crystal	symmetry	case	functional	remark	result
LaScPt2Zn	I-4m2	(100) surface, 6.1 Å film	DFT-r2SCAN	-	theoretical band gap E$_g$ 0.00 eV
monoclinic In$_2$ZrF$_6$(010)	C2/m	7.7 Å slab	DFT-r2SCAN	-	surface formation energy 0.14 J m⁻²
tetragonal YZr$_2$Pd$_9$	P4/mmm	neutral point defect v$_{\mathrm{Pd}}$ (site 2 of 4), supercell of 24 atoms	DFT-r2SCAN	-	average outward movement of the atoms coordinating the defect site -0.025 angstrom; maximum host-atom displacement 0.038 angstrom
trigonal SrLaCu$_2$As$_2$	P$\bar{3}$m1	point defect Ta$_{\mathrm{Sr}}$, substitution level 1/4	DFT-r2SCAN	-	density of states within about 0.4 eV of the Fermi energy 0.472 states/eV per atom
hexagonal Ti$_6$CuAl	P$\bar{6}$m2	neutral point defect Al$_{\mathrm{Ti}}$ (site 1 of 2), 24-atom simulation cell, with respect to the elemental phases	DFT-HSE06	doubtful: it includes the strain energy of another functional's geometry	ΔE$_f$ -0.61 eV
tetragonal Ca$_2$B$_2$SiO$_7$	P$\bar{4}$2$_1$m	point defect S$_{\mathrm{O}}$ (next to 2 B), substitution level 1/28	r2SCAN+rVV10	-	substitution energy 6.53 eV
monoclinic TiPt$_7$	C2/m	point defect Mg$_{\mathrm{Ti}}$, substitution level 1/4	DFT-PBEsol	-	density of states within about 0.4 eV of the Fermi energy 0.823 states/eV per atom
orthorhombic ordered AgTe$_{0.5}$S$_{0.5}$(100)	Cmc2$_1$	11.1 Å slab	DFT-r2SCAN	-	mean nearest-neighbour distance 2.496 angstrom; distance between the top and bottom atomic planes of the slab 10.09 angstrom; shortest nearest-neighbor distance 2.417 angstrom
monoclinic NiCuS$_4$	C2/c	-	r2SCAN+rVV10	-	average volume per atom 17.3 Å3/atom
trigonal Ir$_2$CoAl(11$\bar{2}$0)	P3m1	8.1 Å slab	DFT-r2SCAN	doubtful	surface formation energy 2.40 J m⁻²
tetragonal La$_2$ZnGa$_3$Al$_4$	P$\bar{4}$m2	point defect Si$_{\mathrm{Ga}}$ (5-fold site), substitution level 1/12	DFT-r2SCAN	-	substitution energy 0.48 eV
K2AgCuF6	I4/mmm	neutral K vacancy, 30-atom cell, from the pure elements	DFT-PBEsol	-	ΔE$_f$ 4.58 eV
hexagonal BaY$_3$Ru(10$\bar{1}$0)	P6$_3$/mmc	13.4 Å slab	DFT-r2SCAN	-	surface formation energy 0.58 J m⁻²
monoclinic Ca$_3$Pt$_2$Ge$_3$	P2$_1$/m	neutral point defect v$_{\mathrm{Ca}}$ (9-fold site), 32-atom simulation cell, with respect to the elemental phases	DFT-HSE06	doubtful: it includes the strain energy of another functional's geometry	ΔE$_f$ 2.80 eV
trigonal Y$_2$ZrRh$_3$(10$\bar{1}$0)	P$\bar{3}$m1	4.1 Å slab	DFT-HSE06	doubtful	WF 3.00 eV
orthorhombic Sc$_2$SbSe(100)	Pnma	16.9 Å slab	DFT-HSE06	-	theoretical band gap E$_g$ 0.00 eV
rhombohedral Ca$_2$NH(11$\bar{2}$0)	R$\bar{3}$m	10.6 Å slab	BEEF-vdW	doubtful: it includes the strain energy of another functional's geometry	surface formation energy 1.17 J m⁻²
In2GeSTe2	I4mm	-	SG4	doubtful: it includes the strain energy of another functional's geometry	E$_f$ -0.20 eV per atom
FeAu$_4$	-	(101)-cut slab, ≈8-Å-thick layer, film plane {551} in the underlying cubic frame, outermost Au exchanged for Cu	DFT-PBEsol	-	WF 4.86 eV
monoclinic LiVF$_6$	C2/m	point defect O$_{\mathrm{F}}$ (site 2 of 2), 4.17% O-doped	DFT-PBEsol	-	net magnetic moment of the simulation cell (spin only) 1 μ_B; highest spin magnetic moment among all atomic sites 0.783 μ_B
orthorhombic InGa$_2$BP$_4$	Amm2	-	DFT-HSE06	-	theoretical band gap E$_g$ 1.12 eV
monoclinic Pb$_3$Sn$_2$S$_5$	C2/m	point defect As$_{\mathrm{S}}$ (next to 6 Pb), substitution level 1/15	DFT-r2SCAN	-	theoretical energy gap between occupied and unoccupied states 0.000 eV
tetragonal V$_7$Sn(100)	I4/mmm	4.3 Å slab	MACE-MPA-0 (machine-learned potential)	-	surface formation energy 1.96 J m⁻²
W3MoSe7Te	Pm	neutral Te-on-Se antisite (site 4 of 7), 24-atom cell, from the pure elements	OFR2	doubtful: it includes the strain energy of another functional's geometry	ΔE$_f$ 0.86 eV
monoclinic PbZrO$_3$(100)	P2$_1$/c	13.9 Å slab	DFT-PBEsol	-	surface formation energy 0.46 J m⁻²
rhombohedral SrLa$_2$RuO$_6$	R$\bar{3}$	neutral point defect v$_{\mathrm{O}}$, supercell of 30 atoms	DFT-r2SCAN	-	net magnetic moment of the simulation cell (spin only) 6 μ_B; highest spin magnetic moment among all atomic sites 1.407 μ_B
hexagonal Nb$_2$WAlC$_2$	P6$_3$mc	point defect Sn$_{\mathrm{Al}}$, substitution level 1/8	DFT-PBEsol	-	density of states within about 0.4 eV of the Fermi energy 0.420 states/eV per atom
CdZrF6	Fm-3m	neutral F interstitial, 32-atom cell	DFT-PBEsol	-	theoretical widest gap in the density of states around E$_F$ 6.022 eV; theoretical energy gap between occupied and unoccupied states 0.000 eV
tetragonal Fe$_4$Zn$_3$	I4/mmm	-	DFT-PBEsol	-	average volume per atom 11.9 Å3/atom
monoclinic Fe$_5$Ni(010)	C2/m	10.9 Å slab	DFT-PBEsol	not the ground state	mean nearest-neighbour distance 2.411 angstrom; distance between the top and bottom atomic planes of the slab 9.986 angstrom; shortest nearest-neighbor distance 2.394 angstrom
tetragonal TaMo$_2$CrN$_2$	P4mm	-	MS0	-	density of states within about 0.4 eV of the Fermi energy 0.331 states/eV per atom; spin polarisation near the Fermi level 6.92 %; highest spin magnetic moment among all atomic sites 2.129 μ_B
rhombohedral Fe$_2$O$_3$(0001)	R$\bar{3}$c	6.6 Å slab	DFT-PBEsol	-	magnetization M 0.93 μB per atom